Computed values

| Formula | Space group | Case | Functional | Remark | Result |
|---|---|---|---|---|---|
| tetragonal Zr$_3$Te$_2$ | I4/mmm, no. 139 | neutral vacant Te site (Va$_\text{Te}$), 25 atoms/cell | LDA | - | N(E) within ~0.4 eV of E$_F$ 0.867 states/eV per atom |
| monoclinic TiVS$_3$ | P2$_1$/m, no. 11 | Sb-on-S substitution (Sb$_\text{S}$) (4-fold site), 1 in every 18 substituted | GGA-PBEsol | doubtful: it relaxed to a cell whose proportions differ from the given one's by over 8% | energy of substitution 2.38 eV |
| B2 GdCu | - | - | GGA-PBEsol | - | net magnetic moment μ 3.59 μB per atom |
| Be17Hf2 | R-3m | - | EV93 | - | N(E) within ~0.4 eV of E$_F$ 0.156 states/eV per atom |
| cubic Ir$_2$Si (3 1 1) surface | Fm$\bar{3}$m, no. 225 | d$_{slab}$ = 11.8 Å | WC | - | N(E) within ~0.2 eV of E$_F$ 0.866 states/eV per atom |
| tetragonal CaPtZnAl$_2$ (1 0 0) surface | I4mm, no. 107 | d$_{slab}$ = 12.4 Å | mBEEF | - | N(E) within ~0.2 eV of E$_F$ 0.551 states/eV per atom |
| orthorhombic NiAg$_2$Cu$_5$ | Pmmm, no. 47 | neutral vacant Ni site (Va$_\text{Ni}$), 32-site supercell, all Δμ = 0 relative to the elemental phases | SevenNet-l3i5 (machine-learned potential) | - | formation energy E$_f$ 1.00 eV |
| YPdNiIn | - | film with its surfaces parallel to the (110) planes, thickness of about 9 Å, with substitution of the outermost In by Pb | HISS+SOC | - | N(E) within ~0.2 eV of E$_F$ 0.446 states/eV per atom |
| D1a TiCu$_4$ (1 0 0) surface | - | d$_{slab}$ = 11.6 Å | PET-OMAD-S (machine-learned potential) | - | surface energy 2.28 J m⁻² |
| orthorhombic Ag$_3$AsS$_4$ (silver thioarsenate) | Pmn2$_1$, no. 31 | Te-on-S substitution (Te$_\text{S}$) (site 1 of 3), 1 in every 16 substituted | HSE | - | energy of substitution 0.47 eV |
| ZrNiCu4 | F-43m | neutral Ni-on-Cu antisite, 24-atom cell | r²SCAN | - | N(E) within ~0.4 eV of E$_F$ 0.499 states/eV per atom |
| hexagonal LaNi$_4$Au | P$\bar{6}$m2, no. 187 | neutral vacant Ni site (Va$_\text{Ni}$) (6-fold site), 36 atoms/cell | GGA-PBEsol | - | N(E) within ~0.4 eV of E$_F$ 1.033 states/eV per atom; spin polarisation of the electronic states near the Fermi level -20.90 %; cell spin magnetic moment 4.498 μ_B; largest on-site spin moment 0.236 μ_B |